Simulation summary

| crystal | symmetry | method | result |
|---|---|---|---|
| ZrTi2Ni2Pd2As4 | Pm | r²SCAN | elastic constant C46 3.2 GPa |
| Au2AlBi | R-3m | r²SCAN | interband ε2 at 0.5 eV 29; interband ε2 at 0.75 eV 45; interband ε2 at 1 eV 51; interband ε2 at 1.25 eV 41; interband ε2 at 1.5 eV 31; interband ε2 at 2 eV 23 |
| skutterudite CeFe4As12 | - | r²SCAN | EFG Vzz (Ce) 0.00 ×10²¹ V/m²; EFG Vzz (Fe) 2.68 ×10²¹ V/m²; η of the EFG at Fe 0.00; EFG Vzz (As) -14.9 ×10²¹ V/m²; η of the EFG at As 0.38; magnitude of the As quadrupole coupling constant 112 MHz |
| MnFeAl2 | I4/mmm | r²SCAN | modulus of rigidity 70.2 GPa; Young's modulus 176 GPa; Poisson's ratio 0.25; density 5.11 g/cm^3; bulk modulus B 119 GPa; universal elastic anisotropy index 2.9 |
| K2GeSe4 | P21/c | r2SCAN+rVV10 | elastic constant C46 2.6 GPa |
| La6MgZn5 | Immm | r²SCAN | mean Bader effective charge QB of La 1.03 e; mean Bader effective charge QB of Mg -0.04 e; mean Bader effective charge QB of Zn -1.23 e |
| TaNi9In2 | P4/mmm | r²SCAN | electron occupation of the 5p subshell per indium atom 2.5; In 5p-band center vs. EF (occupied states) -4.03 eV |
| AgAu2In2 | P4/mbm | r²SCAN | orbital-resolved DOS at EF for Ag 4d (eV⁻¹ per Ag atom) 0.032; orbital-resolved DOS at EF for Au 5d (eV⁻¹ per Au atom) 0.086; orbital-resolved DOS at EF for In 5s (eV⁻¹ per In atom) 0.20; orbital-resolved DOS at EF for In 5p (eV⁻¹ per In atom) 0.25 |